With TM, we obtain for TaV2N (010) (C2/m) (8.7 Å film) a work function of 4.44 eV.
Calculations on In3Al2As3Sb2 (Imm2) with PET-MAD-S 1.6+D3(BJ) (machine-learned potential) yield a bulk modulus of 56 GPa.
Calculations on Ti2Pt2Pd (100) (P4/mbm) (14.6 Å film) with HSE06 yield a density of states within about 0.2 eV of the Fermi level of 0.417 states/eV per atom.
Calculations on MgPb3S4 (R-3m) with PET-MAD-S 1.6 (machine-learned potential) yield a shear modulus (Hill average) of 29.22 GPa, a Young's modulus (Hill average) of 75.44 GPa, an elastic constant C11 of 89.27 GPa, an elastic constant C12 of 40.18 GPa, an elastic constant C13 of 46.27 GPa and an elastic constant C33 of 99.71 GPa.